Computed values

We ran DFT-LDA on Al6SbAsTe4 in #12 (remark: doubtful: it includes the strain energy of another functional's geometry) and found that its energy of mixing ΔE_mix (reference states: Al3SbTe2 and Al3AsTe2, both in space group Immm) is 2.199 meV/atom.